We ran PBE on Nb4Ta3ZrN8 (space group P3m1, trigonal) (pressure: 3 GPa) and found that its mean atomic volume is 10.8 A^3/atom.
We ran PBEsol on CuAu-ordered GaP0.5As0.5 ((100) in-plane biaxial strain of +2%) and found that its mean atomic volume is 22.0 A^3/atom.
When Co2Fe3 (space group Fmmm, orthorhombic) ((100) in-plane biaxial strain of +1%) is calculated with MACE-MPA-0 (machine-learned potential), the mean atomic volume is 11.7 A^3/atom.
When Co4HfSc (space group F-43m, cubic) is calculated with PBEsol, the mean atomic volume is 12.9 A^3/atom.